First-principles data

At the r2SCAN with HSE06 band edges level, Co on Mg's site in MgSc2S4 [Fd-3m] shows a full width at half maximum of the emission band at room temperature for electron capture at charge +1 of 0.35 eV.

According to DFT-r2SCAN, the (10-11) facet of Al7Au3Nd [R-3c] (outermost layer a half-occupied layer of AuAl, subsurface Al, Al, AuAl and Nd) has a mean in-plane tensile surface stress of -0.1 N/m.

At the DFT-HSE06 level, the (010) facet of AgNH3Br [P2_1/m] (outermost layer H, subsurface AgNHBr, from the bulk band edges) shows an electron affinity of 2.50 eV.

At the DFT-HSE06 level, the (111) surface of Zn4(P2S6)3 [C2/m] (ending in half a plane of S over S (out of ZnS), Zn (out of ZnS), PS, half a plane of S and S, from the bulk band edges) shows an IP of 6.50 eV.

At the r2SCAN+rVV10 with HSE06 band edges level, Mg vacancy in Mg2Sn2As3P [C2] shows a 0–0 transition energy for hole capture starting from charge state -1 of 0.81 eV, a Franck-Condon shift d_FC for capture of a hole by a center of charge -1 of 0.25 eV, a PL peak position for radiative hole capture by the -1 charge state of 0.56 eV and an emission linewidth at room temperature for hole capture by the -1 charge state of 0.27 eV.

According to DFT-r2SCAN, the (001) facet of InCoMn2 [Imm2] (outermost layer In, subsurface Mn and, on the other side, outermost layer Mn, subsurface Co) has an averaged surface energy E_surf of 1.51 J/m² and a mean surface stress (f_xx + f_yy)/2 (tension positive) of 1.3 N/m.

At the DFT-r2SCAN level, the (110) facet of L12 trinickel silicide (outermost layer a half-occupied layer of Ni, subsurface NiSi) shows a specific surface energy of 2.56 J/m².

According to DFT-r2SCAN, a dilute P solute in ZnCaGe [P6_3/mmc] (remark: it replaces Ge; with a chemical potential of -1.14 eV for the replaced atom) has a ΔH_sol (elemental solute reference) of -1.62 eV.